Computed values

Formula	Space group	System	Functional	Remark	Result
GaZn2Co2(100) surface	P4/mbm, no. 127	thickness t = 11.8 Å	AM05	-	density of states within about 0.2 eV of the Fermi level 0.646 states/eV per atom; spin polarisation near the Fermi level -37.68 %; largest spin moment on one atom 1.221 μB
SnCo2U2(100) surface	P4/mbm, no. 127	thickness t = 10.8 Å	LDA	-	density of states within about 0.2 eV of the Fermi level 2.051 states/eV per atom; spin polarisation near the Fermi level 33.45 %; largest spin moment on one atom 1.474 μB
Hf2Ti2SnS10	C2/m	sheet, 2 layers	rVV10	-	cleavage energy 0.40 J/m²
NbSn2Se2S4	C2/m	-	r²SCAN-L	doubtful: it includes the strain energy of another functional's geometry	energy of formation -0.62 eV per atom
Al5Zn2Ba(100) surface	Immm, no. 71	thickness t = 8.5 Å	PET-MAD-S 1.6 (machine-learned potential)	-	surface energy 0.71 J/m²
NiPt9Sc2	P4/mmm, no. 123	point defect Co(Pt) (site 1 of 4), 1 of 18 replaced	PBEsol	-	lattice constant a 3.914 Å; lattice constant c 11.61 Å; mean distance from the doped site to its 12 nearest neighbours 2.688 Å; change in volume per atom -0.939 %
Cu4Au2Pt3	C2/m, no. 12	-	BEEF-vdW	doubtful: it includes the strain energy of another functional's geometry	energy of formation -0.06 eV per atom
PbSn4S5	I4	(100) surface, 18.3 Å film	r²SCAN	-	surface energy -0.10 J/m²
HgAg2SiS3Te(010) surface	Cm, no. 8	thickness t = 7.9 Å	HSEsol	-	electron affinity 4.15 eV
Zn4CdSeTe4(11-20) surface	R3m, no. 160	thickness t = 8.6 Å	LDA	-	electron affinity 3.73 eV
Ti6GeSi2(10-10) surface	P-62m, no. 189	thickness t = 17.8 Å	HSE06	-	density of states within about 0.2 eV of the Fermi level 0.476 states/eV per atom
Co2La2Mg3(100) surface	C2/m, no. 12	thickness t = 9.9 Å	r²SCAN	-	net moment 0.17 μB per atom
Ga6Ni2Co(10-10) surface	P-3m1, no. 164	thickness t = 10.4 Å	HSE06	-	computed band gap 0.00 eV
Al5Co4Rh	P4/mmm, no. 123	point defect Ir(Rh), 1 of 4 replaced	r²SCAN	doubtful	lattice constant a 2.878 Å; lattice constant c 14.20 Å; mean distance from the doped site to its 14 nearest neighbours 2.701 Å; change in volume per atom 0.798 %
Ni5Ge(100) surface	Cmmm, no. 65	thickness t = 10.6 Å	HSE06	doubtful: the run may have ended in a false, metastable or unconverged electronic or spin state	density of states within about 0.2 eV of the Fermi level 0.281 states/eV per atom; spin polarisation near the Fermi level 13.02 %; largest spin moment on one atom 1.014 μB
Sr8RhAu2	C2/m	-	r²SCAN	-	volume 41.3 Å³ per atom
ordered CdS0.25Te0.75	Pmn2_1, no. 31	point defect Sb(Cd) (site 3 of 3), 1 of 16 replaced	PBEsol	doubtful: the moment doesn't fit the electron count, so bands are partly filled on this k-mesh	net spin moment of the cell 0.750 μB; largest spin moment on one atom 0.232 μB
NiVLaP2	I-4m2, no. 119	-	PBEsol	-	energy of formation -1.04 eV per atom
Ta2RuCo3	P63/mmc	neutral Ta vacancy, 36-atom cell	optPBE-vdW	-	density of states within about 0.4 eV of the Fermi level 1.181 states/eV per atom; net spin moment of the cell 0.007 μB; largest spin moment on one atom 0.000 μB
Au4Nb(101) surface	I4/m, no. 87	thickness t = 10.5 Å	r²SCAN+D3(BJ)+SOC	-	work function 5.17 eV
SnGeSi4	Pm, no. 6	-	HSE06	-	computed widest gap near the Fermi level 0.528 eV; computed gap between filled and empty levels 0.528 eV
Cd3MgSTe3(11-20) surface	P3m1, no. 156	thickness t = 8.9 Å	N12-SX	-	ionization potential 5.74 eV
Zr2YN3(001) surface	I4/mmm, no. 139	thickness t = 20.9 Å	HSE06	-	density of states within about 0.2 eV of the Fermi level 0.193 states/eV per atom
Ge5Si4C	Cm, no. 8	-	PBEsol	-	density of states within about 0.4 eV of the Fermi level 0.098 states/eV per atom